Calculations on the O recoil in InGaZnO$_4$ (layered Ga/Zn-ordered structure (b < a < c), 1 Ga + 3 In bonded neighbours, 182-atom box, T = 0 K, kick tilted about 3° from [100], 62° off the nearest bond direction, miss distance 0.9 Å to the In atom 3.9 Å ahead) with r²SCAN molecular dynamics (remark: this method missed its lab check in oxides; may be off, as a trajectory didn't conserve energy well; may depend on the k-points and the cell's size; from the kinematics of one head-on collision with a free atom) yield a threshold H ion energy for any lasting displacement damage of 61.4 eV, a threshold He ion energy for any lasting displacement damage of 21.4 eV, a threshold B ion energy for any lasting displacement damage of 14.2 eV, a threshold F ion energy for any lasting displacement damage of 13.8 eV, a threshold Ar ion energy for any lasting displacement damage of 16.8 eV and a threshold As ion energy for any lasting displacement damage of 23.6 eV. Calculations on the Se recoil in WSe$_2$ (2H, atom with 3 W neighbours, 168-atom supercell, 0 K, lattice constants from r2SCAN+rVV10, PKA direction ≈3° from [11$\bar{2}$0], 47° from the direction to a bonded neighbour, path passing 0.2 Å from the Se atom 3.3 Å along it) with r²SCAN molecular dynamics (remark: not checked against measurements; from the kinematics of one head-on collision with a free atom) yield a threshold H ion energy for any lasting displacement damage of 571 eV, a threshold He ion energy for any lasting displacement damage of 155 eV, a threshold B ion energy for any lasting displacement damage of 67.0 eV, a threshold F ion energy for any lasting displacement damage of 45.4 eV, a threshold Ar ion energy for any lasting displacement damage of 31.8 eV and a threshold As ion energy for any lasting displacement damage of 28.4 eV. Calculations on a recoiling Mo atom in MoS2 (2H polytype, bonded to 6 S, 150-atom cell at 0 K, at r2SCAN+rVV10's lattice, kicked about 3° off the line of one of its bonds, away from that neighbour, 42° from pointing at a bonded neighbour, 47° from the c axis, on a line that passes 1.3 Å from the S atom 3.8 Å ahead) with r²SCAN molecular dynamics (remark: not checked against measurements; from the kinematics of one head-on collision with a free atom) yield a threshold H ion energy for any lasting displacement damage of 632 eV, a threshold He ion energy for any lasting displacement damage of 169 eV, a threshold B ion energy for any lasting displacement damage of 71.4 eV, a threshold F ion energy for any lasting displacement damage of 47.1 eV, a threshold Ar ion energy for any lasting displacement damage of 31.3 eV and a threshold As ion energy for any lasting displacement damage of 26.4 eV. Calculations on a recoiling P atom in InP in F-43m (bonded to 4 In, 144-atom cell at 0 K, kicked about 3° off [111], 68° from pointing at a bonded neighbour, on a line that passes 2.2 Å from the In atom 4.4 Å ahead) with r²SCAN molecular dynamics (remark: not checked against measurements; from the kinematics of one head-on collision with a free atom) yield a threshold H ion energy for any lasting displacement damage of 71.2 eV, a threshold He ion energy for any lasting displacement damage of 21.4 eV, a threshold B ion energy for any lasting displacement damage of 11.3 eV, a threshold F ion energy for any lasting displacement damage of 9.22 eV, a threshold Ar ion energy for any lasting displacement damage of 8.83 eV and a threshold As ion energy for any lasting displacement damage of 10.5 eV. With r²SCAN molecular dynamics, we obtain for the Sb recoil in AlSb in F$\bar{4}$3m (T = 0 K, 144 atoms, CN = 4 (Al), initial velocity along [0.32 -0.48 1], 26° off the PKA→bonded neighbor vector, impact parameter b = 1.2 Å to Al 2.4 Å ahead) (remark: not checked against measurements; from the kinematics of one head-on collision with a free atom) a threshold H ion energy for any lasting displacement damage of 421 eV, a threshold He ion energy for any lasting displacement damage of 111 eV, a threshold B ion energy for any lasting displacement damage of 45.7 eV, a threshold F ion energy for any lasting displacement damage of 29.3 eV, a threshold Ar ion energy for any lasting displacement damage of 18.4 eV and a threshold As ion energy for any lasting displacement damage of 14.5 eV.